Task: estimate the HSE06 result for Sc on the Mg site neighboring Ti on the Mg site in rock-salt MgO (minimum-energy configuration at every charge state) (remark: the pair may not be bound; the supercell may bias an open shell's anisotropy; not checked against measurements).
Answer: lower bound over defect orientations of the formation energy change per unit tensile biaxial strain in the (001) plane, charge +2, Fermi level at VBM -130 meV/%, maximum dE_f/dε over defect orientations for biaxial tensile strain in the (001) plane, q = +2, EF at the VBM -103 meV/%, strain sensitivity of the defect formation energy under [110] uniaxial tensile stress, signed minimum over orientations (q = +2, Fermi level at VBM) -66 meV/% and upper limit over orientations of the formation energy vs. tensile strain slope, uniaxial stress along [110], charge +2, Fermi energy at the valence band edge -49 meV/%

Q: What does r2SCAN+rVV10 give for NaCl-type GaN with 16.7% Ca and 8.33% Nb substitution on the cation sublattice (σ = 0, single SQS configuration, Ga36Ca8Nb4N48) (remark: this method missed its lab check)?
A: The E − Ewz is 467.3 meV per formula unit.

Q: What does r²SCAN give for a Zn substitutional neighboring a Co interstitial in diamond cubic Si (M_tot = 0 μ_B at q = +1, M_tot = 1 μ_B at q = 0) (remark: the spin is unsure; may be a broken-symmetry spin state; the carrier changes its orbital on the way; one charge would lose its carrier to a band; from an extrapolated curve; such barriers missed their lab check, and real ones can be far lower)?
A: The classical barrier for hole capture at charge state 0 (configuration-coordinate diagram) is 0.04 eV and the non-radiative hole-capture barrier by Marcus theory, starting from charge state 0 is 0.04 eV.

Task: estimate the harmonic transition-state theory on rev-vdW-DF2 result for O2(ads) → 2 O(ads) on the Ir(211) surface with a preadsorbed hfac coverage of 1.6 nm⁻² (1.82 nm² cell, hfac: hexafluoroacetylacetonate) (remark: this method missed its lab check on clean surfaces' barriers).
Answer: log10 of the forward rate constant in s⁻¹ at 200 °C 13.0, log10 of the forward rate constant in s⁻¹ at 300 °C 13.0, log10 of the forward rate constant in s⁻¹ at 400 °C 13.0 and log10 of the backward rate constant in site⁻¹ s⁻¹ at 300 °C and unit coverages -4.4

Task: estimate the DD-PBE0 on HSE06 geometries result for Mg on the Hf site neighboring Nb on the Hf site in baddeleyite-type HfO2 (charge 0, spin 1/2, about C1 symmetry, nucleus: Hf with 7 O at 2.06 to 2.23 Å, 2.23 Å from the atom with the most spin) (remark: this charge is never the stable one; the isotropic part lacks core polarization).
Answer: isotropic hyperfine coupling constant of ¹⁷⁷Hf -16.6 MHz and ¹⁷⁷Hf dipolar HFC A_dip (A∥ = A_iso + 2A_dip) -0.57 MHz

Task: estimate the r²SCAN result for an interstitial Sr atom in sp²-bonded a-BN (charge q = +2, EF − E_VBM = Eg/2, mean of the per-cell minimum-energy sites) (remark: not checked against measurements; the glass is a bond-switching model; the glass settled further in some cells).
Answer: solution energy referenced to bulk Sr -2.46 eV and solution energy relative to a free Sr atom -4.29 eV

Task: estimate the r2SCAN+rVV10 result for the band of the skeletal bend at CH bonded to two C and O (mixed with the skeletal bend at Hf bonded to five O; rock of CH3 bonded to C; the higher in wavenumber of 2 such; 4 modes per cell) at the reacting site after the step O-H* + Hf(OiPr)4 → O-Hf(OiPr)3* + iPrOH on α-cristobalite SiO2(101) surface with 4.9 single silanol groups per nm² (lateral cell size 1.6 nm²) (remark: not checked against measurements; the product may have lower forms).
Answer: per-cell infrared absorption intensity for light polarized normal to the surface 25 km/mol

Q: What does DD-PBE0 on HSE06 geometries give for Li on the Ga site neighboring a Li interstitial in wurtzite GaN (charge state +1, S = 1, approximately Cs symmetry)?
A: The total spin population on the Ga atoms is -0.03 electrons, the total spin population on the Li atoms is 0.07 electrons and the total spin population on the N atoms is 1.96 electrons.

Task: estimate the LAK ΔSCF on r2SCAN geometries result for a Ga atom (neighbours O at 1.81, 1.82 and 1.87 Å; H at 1.67 Å; nearest metal Ga at 3.01 Å; 1.67 Å from the defect) at interstitial H (charge -1; as H on metal; nearest metals Ga at 1.7 Å, In at 1.8 Å, Ga at 2.7 Å, In at 3.1 Å and Ga at 3.3 Å) in amorphous indium-gallium oxide (1:1 In:Ga) (remark: not checked against measurements; a learned potential made the glass; usually not the lowest form at this charge; includes a lasting rearrangement of the glass; without the cell's charged background, about 0.2 eV higher per unit of positive charge).
Answer: Ga 2p core-level shift (CLS) from the mean Ga binding energy in the pristine film -0.05 eV

Q: What does ωB97M-V//r2SCAN+rVV10 give for aniline adsorbed on Ge(111), with one H on each top Ge atom (coverage 0.80 × 10¹⁴ cm⁻², molecular state) (remark: not checked against measurements)?
A: The adsorption energy, negative when adsorption is favourable is -0.47 eV.

Task: estimate the r2SCAN+rVV10 result for the reaction Si-H + HBr → Si-Br + H2 of one molecule with one Si-H bond in hydrogenated amorphous silicon, with 10% H (modelled as H12Si108) (at one 1.49 Å bond picked for a low transition state, with the attacked Si bonded to H at 1.49, Si at 2.32, Si at 2.32 and Si at 2.35 Å, and the leaving H to 1 Si) (remark: barely checked against measurements; a learned potential made the glass; other bonds change too; some cells of the glass have a lower form; probably about 0.2 eV too low, to judge by coupled cluster on molecules; the highest of 3 saddles; a higher saddle may lie on the way).
Answer: E(TS) − E(free molecule) − E(empty glass) 0.06 eV

Q: What does rev-vdW-DF2 give for Ru(EtCp)2 adsorbed on Ru(0001) precovered with 3.8 CO per nm² (simulation cell of 1.59 nm² in the surface plane)?
A: The nearest-neighbour C_ads–Ru_surf distance is 2.35 angstrom, the longest carbon-carbon bond length in the adsorbate is 1.53 angstrom and the longest intra-adsorbate Ru-C bond length is 2.21 angstrom.

Task: estimate the transition-state theory with Eckart tunneling on ωB97M-V//ωB97X-D3(BJ) result for the gas-phase oxidative addition Ir(acac)(cod) + SiH2Cl2 → Ir(SiH2Cl)(acac)(cod)Cl (acac: acetylacetonate, cod: 1,5-cyclooctadiene) (remark: this method missed its lab check on rates; may be far slower at low pressure).
Answer: log10 per-collision reaction probability (HPL, 100 °C) -11.9, log10 per-collision reaction probability (HPL, 200 °C) -10.8, log10 per-collision reaction probability (HPL, 300 °C) -10.1 and log10 per-collision reaction probability (HPL, 400 °C) -9.5

Task: estimate the CCSD(T)//ωB97X-D3(BJ) result for the gas-phase dissociative ionization e⁻ + TaCl4(OMe) → TaCl4 + OCH3⁺ (rearranged) + 2 e⁻ (remark: not checked against measurements).
Answer: thermodynamic threshold energy at 0 K 11.32 eV

Task: estimate the r²SCAN result for an O atom (bonded to 3 Ga at 1.88 to 1.95 Å) in amorphous Ga2O3 (pristine, quenched model 8) (remark: such values missed their lab check; a learned potential made the glass).
Answer: C_Q(¹⁷O) 4.84 MHz and quadrupole asymmetry parameter η 0.23

Q: What does HSE06 on r2SCAN geometries give for a Zn atom (bonded to 4 O; 3.92 Å from the defect) at an O vacancy (charge 0; the missing O was bonded to 3 Zn; nearest metals Zn at 1.6 Å, Zn at 1.7 Å, Zn at 2.1 Å, Zn at 3.0 Å and Zn at 3.0 Å) in amorphous In-Ga-Zn-O (In:Ga:Zn = 1:1:4) (remark: such values missed their lab check; a learned potential made the glass)?
A: The zinc-67 quadrupolar coupling C_Q is -13.5 MHz.

Q: What does harmonic transition-state theory on RPBE//rev-vdW-DF2 give for the reaction Al(CH3)3* → Al(CH3)2* + CH3* on Al-terminated Al3Ta(110) precovered with 3.6 N(CH3)2 per nm² (1.4 nm² cell) (remark: the saddle has no imaginary mode on a rigid slab; the layer rearranges into a higher form than its reference, and a lower one may exist; the barrier may be too low, as DFT didn't follow the whole path; the saddle is mainly another motion than the bond's breaking)?
A: The log10(reaction probability per collision from the gas) at 300 °C, site blocking by the layer ignored is -22.8.

Task: estimate the optB88-vdW//rev-vdW-DF2 result for the reaction SiH2I2* → SiH2I* + I* on Si-terminated Mo3Si(110) precovered with 5.9 I per nm² (simulation cell of 1.35 nm² in the surface plane) (remark: the same calculation in rev-vdW-DF2 missed its lab check on clean surfaces' barriers; only an estimate, as no saddle converged; it binds differently on the clean surface).
Answer: transition-state energy relative to that on the clean surface, both referenced to the gas phase 2.84 eV

Q: What does r²SCAN give for an In atom (bonded to 6 O at 2.13 to 2.25 Å) in amorphous In-Zn oxide (In:Zn = 2:1) (defect-free, quenched sample 8) (remark: such values missed their lab check, which had only other elements; a learned potential made the glass; the sign means little, as η is near 1)?
A: The ¹¹⁵In quadrupolar coupling constant C_Q is 155 MHz and the quadrupole asymmetry parameter η is 0.92.

Task: estimate the r2SCAN with HSE06 band edges result for Fe on the Sc site in cubic Sc2O3 [Ia-3, cubic] (8a site, CN = 6 (O), d_avg = 2.12 Å) (remark: such peaks were too low in GaN; this method missed its lab check on levels).
Answer: Eem (radiative h⁺ capture, initial charge -1) 2.75 eV

Q: What does r²SCAN give for an O atom (bonded to 3 In and 1 Zn; 3.75 Å from the defect) at interstitial H (charge +1; as a hydroxyl; nearest metals In at 2.6 Å, In at 2.7 Å, In at 2.7 Å, Zn at 2.9 Å and Ga at 2.9 Å) in amorphous In-Ga-Zn-O (In:Ga:Zn = 5:1:6) (remark: such values missed their lab check; a learned potential made the glass; includes a lasting rearrangement of the glass)?
A: The C_Q(¹⁷O) is 2.96 MHz and the quadrupole asymmetry parameter η is 0.63.

Q: What does HSE06 give for Sr on the Hf site neighboring Sr on the Hf site in ordered Hf0.5Zr0.5O2 [Pc, monoclinic] (polar orthorhombic phase, Hf and Zr in alternate (001) planes, charge -1, spin 1/2, about C1 symmetry, nucleus: Sr with 8 O at 2.22 to 2.70 Å, part of the defect, 2.28 Å from the atom with the most spin) (remark: this charge is never the stable one; the isotropic part lacks core polarization)?
A: The isotropic hyperfine interaction constant A_iso for ⁸⁷Sr is -22.1 MHz and the dipolar hyperfine coupling constant T of ⁸⁷Sr (A∥ = a_iso + 2T) is -8.06 MHz.

Task: estimate the HSE06 on r2SCAN geometries result for cubic TaKO3 [Pm-3m, cubic] (cubic perovskite, ideal tensile test along [110], cell free to relax under zero stress in the other components) (remark: past the first instability in r2SCAN; on a coarse k-mesh that may miss the band edges).
Answer: band-gap energy at the highest point of the r2SCAN stress–strain curve 0.17 eV

Task: estimate the r²SCAN result for an O atom (bonded to 1 In and 3 Zn; 3.35 Å from the defect) at interstitial H (charge +1; as a hydroxyl; nearest metals Zn at 2.4 Å, Zn at 2.5 Å, Zn at 2.7 Å, In at 2.8 Å and Zn at 3.0 Å) in amorphous In-Zn oxide (In:Zn = 1:3) (remark: not checked against measurements; a learned potential made the glass; without the cell's charged background, about 0.2 eV higher per unit of positive charge; with the core hole its sign may differ).
Answer: O 1s binding energy shift without final-state effects, relative to the O average in the defect-free film 0.11 eV and initial-state O 1s core-level binding energy shift relative to the same atom in the defect-free structure 0.16 eV

Task: estimate the harmonic transition-state theory on rev-vdW-DF2 result for the reaction CHC* → C2* + H* on Si-terminated NbSi2(10-12) precovered with 11.7 Si per nm² (1.53 nm² cell) (remark: this method missed its lab check on clean surfaces' barriers; the surface itself rearranges; the layer rearranges into a lower form than its reference; the layer has a lower arrangement that the search missed; the barrier may be too high, as the path starts above the reactants' lowest state; a lower path, on which other bonds change too, may exist).
Answer: log10 of the backward rate constant in site⁻¹ s⁻¹ at 300 °C and unit coverages -0.3

Q: What does BEEF-vdW on rescaled rev-vdW-DF2 geometries give for a single Ir-for-Ni substitution 1.4 Å under the terminating Al plane of NiAl(100) (remark: the same calculation in rev-vdW-DF2 missed its lab check on pure metals; the clean slab may be magnetic)?
A: The reaction energy for substituting Ir for Ni, consuming solid Ir and forming ferromagnetic solid Ni is -0.57 eV.

Q: What does G0W0@ωB97X-D3(BJ)//ωB97X-D3(BJ) give for gaseous SiCl(OH)3 (name: chlorotrihydroxysilane)?
A: The binding energy of occupied level 1 counted down from the HOMO, degenerate levels counted once is 12.0 eV, the binding energy of occupied level 2 counted down from the HOMO, degenerate levels counted once is 12.8 eV, the binding energy of occupied level 3 counted down from the HOMO, degenerate levels counted once is 13.4 eV, the binding energy of occupied level 4 counted down from the HOMO, degenerate levels counted once is 14.4 eV, the binding energy of occupied level 5 counted down from the HOMO, degenerate levels counted once is 16.0 eV and the binding energy of occupied level 6 counted down from the HOMO, degenerate levels counted once is 18.4 eV.

Q: What does HISS give for interstitial C in monoclinic ZrO2 [P21/c] (net spin 1 μB at charge +1 and 0 μB at charge 0) (remark: one charge is never the lowest (negative U))?
A: The ΔQ (+1/0) is 2.02 amu^½ Å and the max. atomic displacement, +1/0 is 0.24 angstrom.

Q: What does HSE06 on r2SCAN geometries give for an O atom (bonded to 1 Ga and 2 Zn; 2.67 Å from the defect) at an O vacancy with one H 2.7 Å away (charge -1; as H on metal; the missing O was bonded to 1 Ga and 2 Zn; the metals nearest to the vacant site are Ga at 1.4 Å, Zn at 1.8 Å, Ga at 2.9 Å, Zn at 3.4 Å and Ga at 3.7 Å) in low-density amorphous InGaZnO4 (5.53 g/cm³) (remark: such values missed their lab check; a learned potential made the glass; metals trap two of the electrons, and in HSE06 such forms are almost never as stable as charge +1)?
A: The C_Q(¹⁷O) is 4.04 MHz.

Task: estimate the r²SCAN result for an O atom (bonded to 1 Ga and 3 Zn at 1.84 to 2.22 Å) in amorphous gallium-zinc oxide (1:5 Ga:Zn) (pristine, quenched model 6) (remark: such values missed their lab check; a learned potential made the glass).
Answer: C_Q(¹⁷O) 1.47 MHz and quadrupole asymmetry parameter η 0.24

Task: estimate the r²SCAN result for Si on the La site neighboring an O self-interstitial in hexagonal La2O3 [P-3m1, trigonal] (Q = -1, O site with 4 nearest neighbours, C1 (near-Cs) symmetry) (remark: the structure may be metastable in r2SCAN).
Answer: mean separation of the defect's silicon atom from 4 neighbouring oxygen atoms 1.662 angstrom and total spin magnetic moment 0 Bohr magnetons

Task: estimate the HISS result for As on In's site near the interface of HfO2 on In-terminated InAs(001) (0.1 Å into the amorphous HfO2 from interface 2, the lower cation-terminated (001) face of InAs against HfO2, at a site bonded to 2 As + 3 O) (remark: one site in one model; shallow levels aren't counted; includes a wider rearrangement of the stack).
Answer: charge state with the lowest formation energy at every Fermi level in the InAs gap 0.00 e